Calculated properties

ScHfRhIr (F-43m) | r2SCAN | electrons per atom (filled shells, Sc 3d): 1.8 | band centre from the Fermi level (filled shells, Sc 3d): -3.20 eV | electrons per atom (filled shells, Hf 5d): 2.9 | band centre from the Fermi level (filled shells, Hf 5d): -3.46 eV | electrons per atom (filled shells, Rh 4d): 8.4 | band centre from the Fermi level (filled shells, Rh 4d): -3.17 eV
YScSe3 (Pnma) | r2SCAN | electrons per atom (filled shells, Y 4d): 1.7 | electrons per atom (filled shells, Sc 3d): 1.6 | electrons per atom (filled shells, Se 4p): 4.7 | band centre from the valence band top (filled shells, Se 4p): -2.36 eV
Cs3Pb2Br7 (I4/mmm) | r²SCAN+rVV10 | electrons per atom (filled shells, Cs 5p): 6.0 | band centre from the valence band top (filled shells, Cs 5p): -8.04 eV | electrons per atom (filled shells, Pb 6s): 1.9 | band centre from the valence band top (filled shells, Pb 6s): -6.93 eV | electrons per atom (filled shells, Pb 6p): 1.5 | electrons per atom (filled shells, Br 4p): 5.6
BaMg5Sb4 (P-3m1) | r²SCAN+rVV10 | electrons per atom (filled shells, Ba 5p): 6.0 | band centre from the valence band top (filled shells, Ba 5p): -13.58 eV | electrons per atom (filled shells, Sb 5s): 1.8 | band centre from the valence band top (filled shells, Sb 5s): -8.97 eV | electrons per atom (filled shells, Sb 5p): 5.0 | band centre from the valence band top (filled shells, Sb 5p): -2.05 eV
LaCuO3 (Pm-3m) | r2SCAN | electrons per atom (filled shells, O 2p): 4.9 | band centre from the valence band top (filled shells, O 2p): -2.99 eV
Y2ScCu4Ge4 (Immm) | r2SCAN | electrons per atom (filled shells, Ge 4s): 1.4 | band centre from the Fermi level (filled shells, Ge 4s): -9.05 eV | electrons per atom (filled shells, Ge 4p): 3.3 | band centre from the Fermi level (filled shells, Ge 4p): -3.02 eV
La4RuZn (C2/c) | r2SCAN | electrons per atom (filled shells, Zn 3d): 9.9 | band centre from the Fermi level (filled shells, Zn 3d): -7.16 eV
Sc4Pt5In (P4/mmm) | r2SCAN | electrons per atom (filled shells, In 5p): 2.2 | band centre from the Fermi level (filled shells, In 5p): -4.37 eV
CaNi5Sb3 (Cmcm) | r2SCAN | electrons per atom (filled shells, Ni 3d): 9.0 | band centre from the Fermi level (filled shells, Ni 3d): -1.94 eV | electrons per atom (filled shells, Sb 5s): 1.6 | band centre from the Fermi level (filled shells, Sb 5s): -10.51 eV | electrons per atom (filled shells, Sb 5p): 3.9 | band centre from the Fermi level (filled shells, Sb 5p): -4.17 eV
C8H12Br2N5ORe (P-1) | r²SCAN+rVV10 | electrons per atom (filled shells, Re 5d): 5.2 | band centre from the valence band top (filled shells, Re 5d): -3.19 eV | electrons per atom (filled shells, C 2p): 2.7 | band centre from the valence band top (filled shells, C 2p): -6.61 eV | electrons per atom (filled shells, O 2p): 4.1 | band centre from the valence band top (filled shells, O 2p): -6.17 eV
ZrMnCu4 (F-43m) | r2SCAN | electrons per atom (filled shells, Zr 4d): 3.4 | band centre from the Fermi level (filled shells, Zr 4d): -2.50 eV | electrons per atom (filled shells, Mn 3d): 5.4 | band centre from the Fermi level (filled shells, Mn 3d): -3.48 eV | electrons per atom (filled shells, Cu 3d): 9.7 | band centre from the Fermi level (filled shells, Cu 3d): -3.33 eV
C5H8N4O4 (Cc) | r²SCAN+rVV10 | electrons per atom (filled shells, N 2p): 4.1 | band centre from the valence band top (filled shells, N 2p): -5.30 eV
Sc4NiRh2Ag (R-3m) | r2SCAN | electrons per atom (filled shells, Sc 3d): 1.8 | band centre from the Fermi level (filled shells, Sc 3d): -2.28 eV | electrons per atom (filled shells, Ni 3d): 8.9 | band centre from the Fermi level (filled shells, Ni 3d): -2.03 eV | electrons per atom (filled shells, Rh 4d): 8.4 | band centre from the Fermi level (filled shells, Rh 4d): -2.79 eV
Ba5InAl5 (P-6m2) | r2SCAN | electrons per atom (filled shells, Ba 5p): 6.0 | band centre from the Fermi level (filled shells, Ba 5p): -14.12 eV | electrons per atom (filled shells, In 5s): 1.7 | band centre from the Fermi level (filled shells, In 5s): -4.74 eV | electrons per atom (filled shells, In 5p): 3.3 | band centre from the Fermi level (filled shells, In 5p): -0.62 eV
TbRhGe (Pnma) | r2SCAN | electrons per atom (filled shells, Ge 4p): 2.9 | band centre from the Fermi level (filled shells, Ge 4p): -3.13 eV
Co2NiGa3 (P-3m1) | r2SCAN | electrons per atom (filled shells, Co 3d): 8.0 | band centre from the Fermi level (filled shells, Co 3d): -2.22 eV | electrons per atom (filled shells, Ni 3d): 8.9 | band centre from the Fermi level (filled shells, Ni 3d): -2.47 eV | electrons per atom (filled shells, Ga 4s): 1.1 | band centre from the Fermi level (filled shells, Ga 4s): -8.00 eV
SnIr2Se5 (P2/m) | r²SCAN+rVV10 | electrons per atom (filled shells, Sn 5s): 1.4 | band centre from the valence band top (filled shells, Sn 5s): -7.51 eV | electrons per atom (filled shells, Sn 5p): 2.2 | electrons per atom (filled shells, Ir 5d): 7.8 | band centre from the valence band top (filled shells, Ir 5d): -3.09 eV | electrons per atom (filled shells, Se 4p): 4.3
KSb4F13 (I4/m) | r²SCAN+rVV10 | electrons per atom (filled shells, K 3p): 6.0 | band centre from the valence band top (filled shells, K 3p): -9.84 eV | electrons per atom (filled shells, Sb 5s): 1.7 | band centre from the valence band top (filled shells, Sb 5s): -4.69 eV | electrons per atom (filled shells, Sb 5p): 1.2 | band centre from the valence band top (filled shells, Sb 5p): -3.26 eV
K2OsCOBr5 (Pnma) | r²SCAN+rVV10 | electrons per atom (filled shells, O 2p): 4.4 | band centre from the valence band top (filled shells, O 2p): -5.78 eV | electrons per atom (filled shells, Br 4p): 5.4 | band centre from the valence band top (filled shells, Br 4p): -2.06 eV
Y5Cu2Te2 (Cmce) | r²SCAN+rVV10 | electrons per atom (filled shells, Te 5p): 4.5 | band centre from the Fermi level (filled shells, Te 5p): -4.10 eV
Y2AgGe2 (P4/mbm) | r2SCAN | electrons per atom (filled shells, Ge 4p): 3.1 | band centre from the Fermi level (filled shells, Ge 4p): -2.69 eV
Ce3Th2O9 (Cm) | r²SCAN+U | electrons per atom (filled shells, Ce 5d): 1.3 | band centre from the Fermi level (filled shells, Ce 5d): -4.50 eV | electrons per atom (filled shells, Ce 4f): 1.0 | band centre from the Fermi level (filled shells, Ce 4f): -1.14 eV | electrons per atom (filled shells, Th 6d): 1.3 | band centre from the Fermi level (filled shells, Th 6d): -4.90 eV
V12Ga3P (Pmmm) | r2SCAN | electrons per atom (filled shells, P 3p): 3.8 | band centre from the Fermi level (filled shells, P 3p): -4.91 eV
C10H10N2O6 (P21/c) | r²SCAN+rVV10 | electrons per atom (filled shells, N 2p): 3.6 | band centre from the valence band top (filled shells, N 2p): -5.65 eV